Computed values

AlB2N2P (I-4m2)
functional: HSE06@PBE
calculated band gap: 1.91 eV